Task: estimate the PBE0-D3(BJ) on r2SCAN+rVV10 geometries result for the reaction Si-O + HBr → Si-Br + H-O of one molecule with one Si-O bond in OSG network (SiCOH) of composition Si₃₀C₁₀O₅₅H₃₀ with a third as many CH3 groups as silicon atoms (scission of a representative 1.63 Å bond, with 3 O and 1 C around the attacked silicon and 2 Si subtending 144° at the leaving oxygen) (remark: the glass is a bond-switching model).
Answer: theoretical gap of the cell at Γ (before the molecule comes) 8.08 eV and theoretical gap of the cell at Γ (with the molecule beside it, before it reacts) 7.50 eV

Task: estimate the PBE0-D3(BJ) on r2SCAN+rVV10 geometries result for the reaction Si-O + H2 → Si-H + H-O of one molecule with one Si-O bond in low-density amorphous form of SiO₂ (for one representative 1.61 Å Si–O bond, attacked Si coordinated by 4 O, leaving O by 2 Si, Si–O–Si angle 125°) (remark: the glass is a bond-switching model).
Answer: theoretical gap of the cell at Γ (before the molecule comes) 8.24 eV, theoretical gap of the cell at Γ (with the molecule beside it, before it reacts) 8.29 eV and theoretical gap of the cell at Γ (in the product) 8.19 eV

Task: estimate the r2SCAN+rVV10 result for the reaction Ge-Se + NH3 → Ge-NH2 + H-Se of one molecule with one Ge-Se bond in vitreous GeSe₂ (one scissile bond of 2.37 Å selected for a low-lying transition state, with 4 Se around the target Ge and 2 Ge around the leaving Se, whose other bond is at 101° to it) (remark: a learned potential made the glass; a higher saddle may lie on the way).
Answer: theoretical gap of the cell at Γ (at the transition state) 1.25 eV

Q: What does PBE0-D3(BJ) on r2SCAN+rVV10 geometries give for the reaction Si-O + H2S → Si-SH + H-O of one molecule with one Si-O bond in amorphous silicon oxycarbide with 9% C and no H (modelled as Si42C10O64) (at one 1.67 Å bond picked as typical, with the attacked Si bonded to 3 O and 1 C, and the leaving O to 2 Si at an angle of 131° to the bond) (remark: the glass is a bond-switching model)?
A: The theoretical gap of the cell at Γ (before the molecule comes) is 6.71 eV, the theoretical gap of the cell at Γ (with the molecule beside it, before it reacts) is 5.85 eV and the theoretical gap of the cell at Γ (in the product) is 6.39 eV.

Q: What does PBE0-D3(BJ) on r2SCAN+rVV10 geometries give for the reaction Hf-O + NH3 → Hf-NH2 + H-O of one molecule with one Hf-O bond in amorphous HfAl2O5 (at one 2.07 Å bond picked as typical, with the attacked Hf bonded to 7 O, and the leaving O to 1 Al and 2 Hf at angles of 109° and 114° to the bond) (remark: a learned potential made the glass; the molecule splits at another bond first; the attacked bond doesn't fully break)?
A: The theoretical gap of the cell at Γ (in the product) is 6.22 eV.

Q: What does r2SCAN+rVV10 give for the reaction Si-Si + HCl → Si-Cl + H-Si of one molecule with one Si-Si bond in hydrogenated a-Si containing 10 atomic percent hydrogen (represented by H₁₂Si₁₀₈) (at one 2.43 Å bond picked for a low product, with the attacked Si bonded to 4 Si, and the leaving Si to 4 Si at angles of 62°, 91° and 119° to the bond) (remark: a learned potential made the glass)?
A: The theoretical gap of the cell at Γ (before the molecule comes) is 1.17 eV.

Q: What does r2SCAN+rVV10 give for the reaction Zn-O + H2S → Zn-SH + H-O of one molecule with one Zn-O bond in vitreous InGaZnO₄ (attack on Zn in one ZnO4 unit, breaking a representative 2.01 Å bond to O with 2 Zn and 2 In neighbors at 107°, 118° and 127° to that bond) (remark: a learned potential made the glass)?
A: The theoretical gap of the cell at Γ (before the molecule comes) is 1.49 eV.

Q: What does r2SCAN+rVV10 give for the reaction Si-O + H2S → Si-SH + H-O of one molecule with one Si-O bond in amorphous HfSiO4 (at one 1.62 Å bond picked as typical, with the attacked Si bonded to 4 O, and the leaving O to 2 Si at an angle of 138° to the bond) (remark: a learned potential made the glass)?
A: The theoretical gap of the cell at Γ (before the molecule comes) is 4.64 eV, the theoretical gap of the cell at Γ (with the molecule beside it, before it reacts) is 2.94 eV, the theoretical gap of the cell at Γ (at the transition state) is 3.53 eV and the theoretical gap of the cell at Γ (in the product) is 3.91 eV.